We ran r²SCAN+U on Li2CoSiO4 in Pmn21 and found that its net magnetization is 0.00 μB per atom.
When monoclinic CoCrO(PO4) in C2/c is calculated with r²SCAN+U, the magnetic polarization J is 0.00 T and the energy by which FM order is favored over the best competing order is -17.1 meV per magnetic atom.
When monoclinic La2NiRhO6 in C2/m is calculated with r²SCAN+U, the D_calc is 7.27 g cm⁻³, the decomposition energy ΔEd (compound minus competing phases) is 10 meV atom⁻¹ and the density of states at the Fermi energy is 0.08 per eV per atom.
When orthorhombic Rb2TiSe3 in Cmcm is calculated with HSEsol, the formation energy per atom is -1.40 eV per atom.